Computed values

SevenNet-l3i5 (machine-learned potential) gives the cesium potassium tin fluoride CsKSnF₆ (P3m1, No. 156) a formation energy from the elements of -2.79 eV atom⁻¹.

PET-OMat-S (machine-learned potential) predicts that HfZr2Ti2N5 (Immm) (+1% biaxial strain in the (001) plane, other dimensions held) has an energy relative to the unstrained structure of 3.969 meV atom⁻¹ and a mean in-plane stress σ∥ (positive = tensile) of 5.568 GPa.

GGA-PBE gives 1H-CaAlSi (under biaxial strain of +1.5% in the (0001) plane) (remark: without LO-TO splitting) an ω_max(Γ) of 417 cm-1.

GGA-PBEsol gives the scandium aluminum nitride Sc₄AlN₅ (R3̄m, No. 166) (under biaxial strain of -2.4% in the (0001) plane) a unit-cell edge length a of 3.034 Å, a lattice constant c of 38.28 Å, a crystallographic density Dx of 4.520 g/cc, a ⟨dNN⟩ of 2.157 Å, a minimum distance from Sc to its nearest neighbors of 2.188 Å and a distance from Sc to its farthest first-shell neighbor of 2.190 Å.

PW91 predicts that the scandium indium gallium oxide Sc₂InGaO₆ (R3, No. 146) (ε_biax = +1.5% in the (0001) plane, all other strains zero) has a calculated bandgap energy of 2.87 eV.

PBE+D3(BJ) predicts that the cadmium mercury selenide CdHgSe₂ (R3m, No. 160) (remark: doubtful: it includes the strain energy of another functional's geometry) has a formation energy from the elements of -0.34 eV atom⁻¹.

r²SCAN predicts that the hafnium zirconium nitride HfZrN (Cmmm, No. 65) has a distance from N to its farthest first-shell neighbor of 2.269 Å.

GGA-PBEsol predicts that ReCuPt₄Ga₂ intermetallic (R3̄m, No. 166) has a degree of spin polarisation around EF of 1.32 %.

WC gives GeSnO₃ (Pm3̄m, No. 221) a formation energy from the elements of -1.07 eV atom⁻¹.

DFT-LDA predicts that HfGeO₄ (Cmmm, No. 65) (under biaxial strain of -1.5% in the (001) plane) (remark: without LO-TO splitting) has an ω_max(Γ) of 852 cm-1.

r²SCAN gives the vanadium nitride VN (P6₃/mmc, No. 194) (under biaxial strain of -3% in the (0001) plane) a lowest q = 0 optical phonon frequency ν_opt (minus sign if imaginary) of 302.3 cm-1.

SevenNet-l3i5 (machine-learned potential) gives TiV3O8 (C2/m) a lowest q = 0 optical phonon frequency ν_opt (minus sign if imaginary) of -62.25 cm-1.